The (110) surface of MnCo3Ga4 (P4/mmm) (5.9 Å film) was studied in DFT-HSE06, where its calculated bandgap energy equals 0.0 eV.
Within DFT-HSE06, triclinic Ag<sub>4</sub>Hg<sub>2</sub>Sn<sub>2</sub>Se<sub>3</sub>S<sub>5</sub> (P1) is found to have a calculated bandgap energy of 0.9 eV.
Within DFT-HSE06, the (001) face of orthorhombic CaCu<sub>2</sub>In (Pmma) (21.5 Å thick) is found to have a calculated bandgap energy of 0.0 eV.
The (100) surface of InBi3Te4 (I4/mmm) (12.8 Å film) was studied in DFT-HSE06, where its calculated bandgap energy equals 0.0 eV.